Within SevenNet-l3i5 (machine-learned potential), ordered Sr0.5Ca0.5HfO3 (space group No. 44) (remark: without LO-TO splitting) is found to have a top zone-centre optical mode of 785 1/cm.
Within HSE03, a two-dimensional (2D) nanosheet of VSeTe is found to have a largest single-site spin moment (m_max) of 1.278 μ_B.
NbRu2Pt (space group Fm-3m) was studied in PBEsol (remark: doubtful: the cell is unstable against strain in DFT), where its elastic stiffness c11 equals 177.5 GPa, its elastic stiffness c12 equals 329.4 GPa and its elastic stiffness c44 equals 154.0 GPa.
Sr2NbTiO6 (space group P4/mmm) (-2% uniaxial strain along [001]) was studied in PBE, where its a-axis lattice constant equals 4.020 Å, its length of lattice vector c equals 7.850 Å, its crystallographic density Dx equals 5.392 g/cc, its average nearest-neighbor distance equals 2.130 Å, its shortest Ti nearest-neighbour distance equals 1.946 Å and its maximum first-shell bond length around titanium equals 2.010 Å.